DFT results

ordered Ga₀.₈₇₅Al₀.₁₂₅As (F-43m, No. 216), point defect Pb_Ga, ordered-alloy cell, site 4a, As coordination number 4, mean interatomic distance to these As atoms 2.46 Å by DFT-r2SCAN -> dNN(Pb–As) at q = 0 2.72 Å, off-center displacement of Pb (charge state 0) 0.02 Å